Simulation summary

| Formula | Space group | System | Method | Remark | Result |
|---|---|---|---|---|---|
| Te-doped InP (F-43m, 6.1×10²⁰ cm⁻³, 3.12% of P sites substituted) | - | periodic array of neutral dopants, at the undoped r2SCAN+rVV10 lattice, no spin-orbit coupling | HSE06 on r2SCAN geometries | this method missed its lab check; the sampled k-points may miss some valleys | Fermi energy referenced to the VBM 2.364 eV; increase in the optical absorption threshold energy 1.075 eV; electron conductivity effective mass 0.266 m_0; bare free-carrier plasmon energy 1.78 eV |
| β-Si₃N₄ (0001) slab with 6.0 surface NH₂ and 6.0 surface NH per square nanometer | - | etch step (*N)2(*NH)SiF + FNO(g) → (*N)2SiF2 + *NH(NO) (FNO breaking the Si-N back bond (to *NH)), 1.50 nm² cell | transition-state theory on HSE06-D3(BJ)//r2SCAN+rVV10 with a CCSD(T) cluster correction | r2SCAN+rVV10 missed its lab check on barriers; a lower path may exist | log10 r (r in s⁻¹ per free site) from the gas phase at 1 Torr, 25 °C -21.0; log10 r (r in s⁻¹ per free site) from the gas phase at 1 Torr, 250 °C -12.0; log10 r (r in s⁻¹ per free site) from the gas phase at 1 Torr, 600 °C -7.0; log10 of the rate constant (s⁻¹) from the adsorbed state at 25 °C -12.2; log10 of the rate constant (s⁻¹) from the adsorbed state at 250 °C -2.3 |
| Zr6CuBi2 | P-62m | r2SCAN structure | r2SCAN + Boltzmann transport with a constant mean free path | this method missed its lab check; so anisotropic that a polycrystal's value can lie far from the mean | ordinary RH at 295 K (H ∥ a, low-field limit, negative if electron-like) 0.750 ×10⁻¹⁰ m³/C; ordinary Hall coefficient R0 in the low-field limit (T = 295 K, H ∥ c, negative for electrons) 29.9 ×10⁻¹⁰ m³/C; ordinary ⟨RH⟩ (295 K, B → 0, orientation average) 10.5 ×10⁻¹⁰ m³/C |
| surface reaction CCH₂CH₂CCCH₂CHC_ads → CCH₂CH₂C_ads + CCH₂CHC_ads over Ir(211) | - | - | rev-vdW-DF2 | this method missed its lab check | forward barrier Ea,fwd, referenced to the adsorbed reactant 1.37 eV |